HSE06 run on Cu3AsS4 [I-42m] finished: density of states N(E) averaged over approximately EF ± 0.4 eV = 0.016 states/eV per atom
HISS run on triclinic silver(II) sulphate (AgSO4) [P-1, no. 2], point defect Br(S), 1 in every 6 substituted finished: density of states N(E) averaged over approximately EF ± 0.4 eV = 0.281 states/eV per atom
PBEsol run on cubic Laves phase PuPt2, point defect Va(Pu)^{×}, 24-atom simulation cell finished: density of states N(E) averaged over approximately EF ± 0.4 eV = 2.268 states/eV per atom, spin polarization around the Fermi energy = 75.21 %, net μ_spin per cell = 35.62 Bohr magnetons, maximum site-projected spin moment = 4.922 Bohr magnetons
r2SCAN+rVV10 run on cubic MgTiFe4 [F-43m, no. 216] (remark: doubtful) finished: density of states N(E) averaged over approximately EF ± 0.4 eV = 0.808 states/eV per atom, spin polarization around the Fermi energy = -44.58 %, maximum site-projected spin moment = 2.474 Bohr magnetons
r²SCAN run on orthorhombic LaScC [Pmmn, no. 59], point defect Ba(La), 1 in every 12 substituted finished: density of states N(E) averaged over approximately EF ± 0.4 eV = 0.797 states/eV per atom
PBEsol run on D022 tantalum trialuminide, point defect Ni(Ta), 1 in every 9 substituted finished: density of states N(E) averaged over approximately EF ± 0.4 eV = 0.230 states/eV per atom
v2-sregTM run on theta-CuGa2, point defect Si(Ga), doped with 12.5% silicon finished: density of states N(E) averaged over approximately EF ± 0.4 eV = 0.271 states/eV per atom
r²SCAN run on monoclinic Co2Cu3Al2 [C2/m, no. 12] finished: density of states N(E) averaged over approximately EF ± 0.4 eV = 0.608 states/eV per atom
HSE06 run on hexagonal Nb3S4 [P63/m, no. 176] finished: density of states N(E) averaged over approximately EF ± 0.4 eV = 0.286 states/eV per atom
optPBE-vdW run on TaMoTe4, isolated sheet finished: density of states N(E) averaged over approximately EF ± 0.4 eV = 0.450 states/eV per atom
SCAN run on Ti3TaAl8 [Amm2], neutral Ti vacancy (site 1 of 3), 36-atom cell finished: density of states N(E) averaged over approximately EF ± 0.4 eV = 0.415 states/eV per atom
r2SCAN+rVV10+SOC run on tetragonal YRhAl5 [P4/mmm, no. 123] (remark: doubtful) finished: density of states N(E) averaged over approximately EF ± 0.4 eV = 0.228 states/eV per atom
LDA run on NpB12 [Fm-3m], C substituting for B, 8.33% C finished: density of states N(E) averaged over approximately EF ± 0.4 eV = 0.396 states/eV per atom, spin polarization around the Fermi energy = 34.47 %, net μ_spin per cell = 1.486 Bohr magnetons, maximum site-projected spin moment = 1.502 Bohr magnetons
HSE06 run on triclinic Ge3Sb2Se3Te3 [P1, no. 1] (remark: doubtful: the average over energy may be far from the value at the Fermi level itself, and can even change the other way) finished: density of states N(E) averaged over approximately EF ± 0.4 eV = 0.163 states/eV per atom
PBEsol run on L12 TaIr3 [Pm-3m] finished: density of states N(E) averaged over approximately EF ± 0.4 eV = 0.398 states/eV per atom, Voigt–Reuss–Hill shear modulus = 230.2 GPa, E_VRH = 569.0 GPa, single-crystal elastic constant C11 = 588.9 GPa, single-crystal elastic constant C12 = 244.4 GPa, single-crystal elastic constant C44 = 279.4 GPa
SCAN+rVV10 run on trigonal HfZr3Zn8 [P3m1, no. 156] finished: density of states N(E) averaged over approximately EF ± 0.4 eV = 0.911 states/eV per atom